r2SCAN meta-GGA run on non-crystalline Ga-Zn oxide of metal composition Ga:Zn = 1:1, Zn atom (bonded to 4 O; 3.44 Å from the defect) (the lower in shift of 2 such) at an O vacancy holding two H (charge +2; as one H on metal and a hydroxyl; the missing O was bonded to 2 Ga and 1 Zn; nearest metals Zn at 1.7 Å, Ga at 1.8 Å, Ga at 3.0 Å, Ga at 3.1 Å and Ga at 3.6 Å) (remark: not checked against measurements; a learned potential made the glass; includes a lasting rearrangement of the glass; without the cell's charged background, about 0.2 eV higher per unit of positive charge; with the core hole its sign may differ) finished: initial-state ΔBE(Zn 1s) vs. the Zn mean in the defect-free film = -0.34 eV, initial-state Zn 1s core-level shift (CLS) from the same atom's binding energy in the pristine structure = 0.01 eV
r2SCAN meta-GGA run on amorphous In-Ga-Zn oxide (In:Ga:Zn = 2:1:3), Zn atom (neighbours O at 1.98, 2.02, 2.05 and 2.36 Å; H at 1.72 Å; nearest metal Zn at 2.93 Å; 1.72 Å from the defect) at two interstitial H from a split H2 (charge 0; as one H on metal and a hydroxyl; the metals nearest to either H are Zn at 1.7 Å, Zn at 1.8 Å, Zn at 2.2 Å, In at 2.6 Å and In at 2.8 Å) (remark: not checked against measurements; a learned potential made the glass; with the core hole its sign may differ) finished: initial-state ΔBE(Zn 1s) vs. the Zn mean in the defect-free film = 0.28 eV, initial-state Zn 1s core-level shift (CLS) from the same atom's binding energy in the pristine structure = 0.03 eV
r2SCAN meta-GGA run on amorphous Ga-Zn oxide (Ga:Zn = 1:5), Zn atom (bonded to 3 O; 3.48 Å from the defect) at an O vacancy (charge +2; the missing O was bonded to 2 Ga and 1 Zn; nearest metals Ga at 2.1 Å, Zn at 2.6 Å, Zn at 3.0 Å, Ga at 3.3 Å and Zn at 3.4 Å) (remark: not checked against measurements; a learned potential made the glass; without the cell's charged background, about 0.2 eV higher per unit of positive charge; with the core hole its sign may differ) finished: initial-state ΔBE(Zn 1s) vs. the Zn mean in the defect-free film = 0.59 eV, initial-state Zn 1s core-level shift (CLS) from the same atom's binding energy in the pristine structure = -0.09 eV
r2SCAN meta-GGA run on non-crystalline In-Zn oxide of metal composition In:Zn = 2:1, Zn atom (bonded to 4 O; 3.83 Å from the defect) at interstitial H (charge -1; as H on metal; nearest metals In at 2.0 Å, In at 2.1 Å, In at 2.8 Å, In at 3.0 Å and Zn at 3.0 Å) (remark: not checked against measurements; a learned potential made the glass; usually not the lowest form at this charge; includes a lasting rearrangement of the glass; without the cell's charged background, about 0.2 eV higher per unit of positive charge; with the core hole its sign may differ) finished: initial-state ΔBE(Zn 1s) vs. the Zn mean in the defect-free film = -0.04 eV, initial-state Zn 1s core-level shift (CLS) from the same atom's binding energy in the pristine structure = -0.02 eV
r2SCAN meta-GGA run on non-crystalline In-Zn oxide of metal composition In:Zn = 1:3, Zn atom (bonded to 5 O; to 4 O without the defect; 3.59 Å from the defect) at interstitial H (charge -1; as H on metal; nearest metals Zn at 1.6 Å, Zn at 1.7 Å, Zn at 2.8 Å, Zn at 3.1 Å and Zn at 3.2 Å) (remark: not checked against measurements; a learned potential made the glass; usually not the lowest form at this charge; includes a lasting rearrangement of the glass; without the cell's charged background, about 0.2 eV higher per unit of positive charge; with the core hole its sign may differ) finished: initial-state ΔBE(Zn 1s) vs. the Zn mean in the defect-free film = 0.31 eV, initial-state Zn 1s core-level shift (CLS) from the same atom's binding energy in the pristine structure = -0.14 eV
r2SCAN meta-GGA run on amorphous In-Ga-Zn oxide (In:Ga:Zn = 10:1:1), Zn atom (bonded to 4 O; to 5 O without the defect; 2.50 Å from the defect) at an O vacancy (charge +2; the missing O was bonded to 2 In and 2 Zn; nearest metals Zn at 2.2 Å, In at 2.3 Å, In at 2.5 Å, Zn at 2.5 Å and In at 3.4 Å) (remark: not checked against measurements; a learned potential made the glass; without the cell's charged background, about 0.2 eV higher per unit of positive charge; with the core hole its sign may differ) finished: initial-state ΔBE(Zn 1s) vs. the Zn mean in the defect-free film = 0.35 eV, initial-state Zn 1s core-level shift (CLS) from the same atom's binding energy in the pristine structure = 0.36 eV
r2SCAN meta-GGA run on amorphous 1:3:6 indium-gallium-zinc oxide, Zn atom (bonded to 4 O; 3.09 Å from the defect) at an O vacancy (charge +2; the missing O was bonded to 2 Ga and 1 Zn; nearest metals Ga at 2.0 Å, Zn at 2.5 Å, Zn at 3.1 Å, Ga at 3.2 Å and Zn at 3.4 Å) (remark: not checked against measurements; a learned potential made the glass; includes a lasting rearrangement of the glass; without the cell's charged background, about 0.2 eV higher per unit of positive charge; with the core hole its sign may differ) finished: initial-state ΔBE(Zn 1s) vs. the Zn mean in the defect-free film = -0.03 eV, initial-state Zn 1s core-level shift (CLS) from the same atom's binding energy in the pristine structure = 0.02 eV
r2SCAN meta-GGA run on non-crystalline In-Zn oxide of metal composition In:Zn = 1:5, Zn atom (neighbours O at 1.81, 1.90 and 1.94 Å; nearest metal Zn at 2.70 Å; 2.26 Å from the defect) at interstitial H (charge +1; as a hydroxyl; nearest metals Zn at 2.3 Å, Zn at 2.4 Å, Zn at 2.6 Å, Zn at 2.7 Å and Zn at 2.8 Å) (remark: not checked against measurements; a learned potential made the glass; includes a lasting rearrangement of the glass; without the cell's charged background, about 0.2 eV higher per unit of positive charge; with the core hole its sign may differ) finished: initial-state ΔBE(Zn 1s) vs. the Zn mean in the defect-free film = 0.62 eV, initial-state Zn 1s core-level shift (CLS) from the same atom's binding energy in the pristine structure = 0.81 eV
r2SCAN meta-GGA run on amorphous 2:1:2 indium-gallium-zinc oxide, Zn atom (bonded to 4 O; 3.53 Å from the defect) at an O vacancy holding one H (charge -1; as H on metal; the missing O was bonded to 2 In and 2 Zn; nearest metals In at 2.0 Å, Zn at 2.0 Å, In at 2.1 Å, Zn at 2.3 Å and Ga at 3.4 Å) (remark: not checked against measurements; a learned potential made the glass; it may ionize in a larger cell; metals trap two of the electrons, and in HSE06 such forms are almost never as stable as charge +1; without the cell's charged background, about 0.2 eV higher per unit of positive charge; with the core hole its sign may differ) finished: initial-state ΔBE(Zn 1s) vs. the Zn mean in the defect-free film = -0.16 eV, initial-state Zn 1s core-level shift (CLS) from the same atom's binding energy in the pristine structure = 0.00 eV
r2SCAN meta-GGA run on non-crystalline In-Zn oxide of metal composition In:Zn = 1:2, Zn atom (bonded to 4 O; 3.96 Å from the defect) at an O vacancy (charge 0; the missing O was bonded to 2 In and 1 Zn; nearest metals Zn at 1.6 Å, In at 1.7 Å, In at 1.8 Å, In at 3.3 Å and Zn at 3.6 Å) (remark: not checked against measurements; a learned potential made the glass; with the core hole its sign may differ) finished: initial-state ΔBE(Zn 1s) vs. the Zn mean in the defect-free film = 0.19 eV, initial-state Zn 1s core-level shift (CLS) from the same atom's binding energy in the pristine structure = 0.02 eV
r2SCAN meta-GGA run on amorphous phase of InGaZnO4 (270 K/ps quench), Zn atom (bonded to 3 O and 1 H; to 4 O without the defect; 1.66 Å from the defect) at an O vacancy with one H 3.5 Å away (charge -1; as H on metal; the missing O was bonded to 1 In and 3 Zn; the metals nearest to the vacant site are In at 1.6 Å, In at 1.8 Å, Zn at 2.0 Å, Zn at 3.6 Å and In at 3.9 Å) (remark: not checked against measurements; a learned potential made the glass; metals trap two of the electrons, and in HSE06 such forms are almost never as stable as charge +1; includes a lasting rearrangement of the glass; without the cell's charged background, about 0.2 eV higher per unit of positive charge; with the core hole its sign may differ) finished: initial-state ΔBE(Zn 1s) vs. the Zn mean in the defect-free film = 0.62 eV, initial-state Zn 1s core-level shift (CLS) from the same atom's binding energy in the pristine structure = 0.40 eV
r2SCAN meta-GGA run on non-crystalline Ga-Zn oxide of metal composition Ga:Zn = 2:1, Zn atom (bonded to 4 O; 3.72 Å from the defect) at an O vacancy (charge +2; the missing O was bonded to 3 Ga; nearest metals Ga at 2.7 Å, Ga at 2.7 Å, Ga at 3.3 Å, Zn at 3.3 Å and Ga at 3.3 Å) (remark: not checked against measurements; a learned potential made the glass; without the cell's charged background, about 0.2 eV higher per unit of positive charge; with the core hole its sign may differ) finished: initial-state ΔBE(Zn 1s) vs. the Zn mean in the defect-free film = -0.41 eV, initial-state Zn 1s core-level shift (CLS) from the same atom's binding energy in the pristine structure = -0.14 eV
r2SCAN meta-GGA run on amorphous In-Ga-Zn oxide (In:Ga:Zn = 1:4:1), Zn atom (bonded to 4 O; 3.94 Å from the defect) at an O vacancy (charge +2; the missing O was bonded to 2 Ga and 1 Zn; nearest metals Zn at 2.0 Å, Ga at 2.4 Å, Ga at 3.0 Å, Zn at 3.5 Å and In at 3.6 Å) (remark: not checked against measurements; a learned potential made the glass; without the cell's charged background, about 0.2 eV higher per unit of positive charge; with the core hole its sign may differ) finished: initial-state ΔBE(Zn 1s) vs. the Zn mean in the defect-free film = -0.28 eV, initial-state Zn 1s core-level shift (CLS) from the same atom's binding energy in the pristine structure = 0.00 eV
r2SCAN meta-GGA run on amorphous 1:1:2 indium-gallium-zinc oxide, Zn atom (bonded to 3 O and 1 H; to 4 O without the defect; 1.81 Å from the defect) at an O vacancy holding one H (charge +1; as H on metal; the missing O was bonded to 1 In and 2 Zn; nearest metals Zn at 1.9 Å, Zn at 1.9 Å, In at 2.8 Å, Ga at 3.2 Å and Ga at 3.4 Å) (remark: not checked against measurements; a learned potential made the glass; without the cell's charged background, about 0.2 eV higher per unit of positive charge; with the core hole its sign may differ) finished: initial-state ΔBE(Zn 1s) vs. the Zn mean in the defect-free film = 0.56 eV, initial-state Zn 1s core-level shift (CLS) from the same atom's binding energy in the pristine structure = 0.50 eV
r2SCAN meta-GGA run on amorphous 5:1:3 indium-gallium-zinc oxide, Zn atom (bonded to 4 O; 2.42 Å from the defect) at interstitial H (charge -1; as a hydroxyl; nearest metals Ga at 2.3 Å, Zn at 2.4 Å, In at 2.7 Å, Zn at 2.8 Å and In at 2.9 Å) (remark: not checked against measurements; a learned potential made the glass; it may ionize in a larger cell; metals trap two of the electrons, and in HSE06 such forms are almost never as stable as charge +1; includes a lasting rearrangement of the glass; without the cell's charged background, about 0.2 eV higher per unit of positive charge; with the core hole its sign may differ) finished: initial-state ΔBE(Zn 1s) vs. the Zn mean in the defect-free film = 0.15 eV, initial-state Zn 1s core-level shift (CLS) from the same atom's binding energy in the pristine structure = 0.22 eV
r2SCAN meta-GGA run on amorphous 3:2:1 indium-gallium-zinc oxide, Zn atom (bonded to 4 O; 2.53 Å from the defect) at interstitial H (charge +1; as a hydroxyl; nearest metals Ga at 2.3 Å, Zn at 2.5 Å, Ga at 2.7 Å, In at 2.7 Å and Ga at 3.0 Å) (remark: not checked against measurements; a learned potential made the glass; without the cell's charged background, about 0.2 eV higher per unit of positive charge; with the core hole its sign may differ) finished: initial-state ΔBE(Zn 1s) vs. the Zn mean in the defect-free film = 0.43 eV, initial-state Zn 1s core-level shift (CLS) from the same atom's binding energy in the pristine structure = 0.12 eV
r2SCAN meta-GGA run on non-crystalline In-Zn oxide of metal composition In:Zn = 1:1, Zn atom (bonded to 4 O; 3.74 Å from the defect) at an O vacancy holding two H (charge 0; as two H on metals; the missing O was bonded to 3 In and 1 Zn; nearest metals Zn at 1.9 Å, In at 2.1 Å, In at 2.2 Å, In at 2.8 Å and In at 3.0 Å) (remark: not checked against measurements; a learned potential made the glass; with the core hole its sign may differ) finished: initial-state ΔBE(Zn 1s) vs. the Zn mean in the defect-free film = 0.31 eV, initial-state Zn 1s core-level shift (CLS) from the same atom's binding energy in the pristine structure = -0.04 eV
r2SCAN meta-GGA run on non-crystalline Ga-Zn oxide of metal composition Ga:Zn = 1:2, Zn atom (bonded to 4 O; 3.42 Å from the defect) at interstitial H (charge -1; as H on metal; nearest metals Ga at 1.6 Å, Ga at 2.4 Å, Zn at 3.0 Å, Zn at 3.2 Å and Zn at 3.3 Å) (remark: not checked against measurements; a learned potential made the glass; usually not the lowest form at this charge; includes a lasting rearrangement of the glass; without the cell's charged background, about 0.2 eV higher per unit of positive charge; with the core hole its sign may differ) finished: initial-state ΔBE(Zn 1s) vs. the Zn mean in the defect-free film = -0.24 eV, initial-state Zn 1s core-level shift (CLS) from the same atom's binding energy in the pristine structure = 0.07 eV
r2SCAN meta-GGA run on amorphous 1:1:4 indium-gallium-zinc oxide, Zn atom (bonded to 4 O; 3.41 Å from the defect) at interstitial H (charge +1; as a hydroxyl; nearest metals Zn at 2.4 Å, In at 2.5 Å, Zn at 2.5 Å, In at 2.6 Å and Zn at 2.7 Å) (remark: not checked against measurements; a learned potential made the glass; includes a lasting rearrangement of the glass; without the cell's charged background, about 0.2 eV higher per unit of positive charge; with the core hole its sign may differ) finished: initial-state ΔBE(Zn 1s) vs. the Zn mean in the defect-free film = -0.31 eV, initial-state Zn 1s core-level shift (CLS) from the same atom's binding energy in the pristine structure = -0.27 eV